Computed values

1. monoclinic TiFrCl3 in C2/m, monoclinic: r2SCAN+U+rVV10 elastic constant C44 5.9 GPa, elastic constant C55 5.8 GPa, elastic constant C66 10.3 GPa, elastic constant C15 -0.1 GPa, elastic constant C25 0.2 GPa, elastic constant C35 0.5 GPa
2. orthorhombic Mn2LaO5 in Pbam, orthorhombic: r2SCAN+U elastic constant C44 82.2 GPa, elastic constant C55 64.3 GPa, elastic constant C66 68.0 GPa
3. orthorhombic HfMnCuSe4 in Imma, orthorhombic: r2SCAN elastic constant C11 120 GPa, elastic constant C12 42.3 GPa, elastic constant C13 58.9 GPa, elastic constant C22 109 GPa, elastic constant C23 59.5 GPa, elastic constant C33 81.9 GPa
4. Sr2Pd4Al5 in Pnma: r2SCAN elastic constant C44 30.0 GPa, elastic constant C55 35.7 GPa, elastic constant C66 44.5 GPa